DFT results

When a (001)-oriented surface of Zn8SnS8Cl4 (P-42m, #111) is calculated with HSE06, as a correction to r2SCAN+rVV10, the HSE06 ionization potential of the most stable surface is 7.64 eV and the HSE06 electron affinity is 4.53 eV. When a (100)-oriented surface of CsY2CuTa4O14 (P21/c, #14) is calculated with HSE06, as a correction to r2SCAN, the HSE06 ionization potential of the most stable surface is 2.87 eV and the HSE06 electron affinity is 0.23 eV. When a (0001)-oriented surface of Cs4Rb6K4Si4Te3F24 (R-3m, #166) is calculated with HSE06, as a correction to r2SCAN (remark: about 0.5 eV more on a face of like energy), the HSE06 ionization potential of the most stable surface is 3.00 eV and the HSE06 electron affinity is 0.04 eV. When a (0001)-oriented surface of WMoN4H4 (P-6m2, #187) is calculated with HSE06, as a correction to r2SCAN+rVV10, the HSE06 ionization potential of the most stable surface is 2.95 eV and the HSE06 electron affinity is 0.86 eV.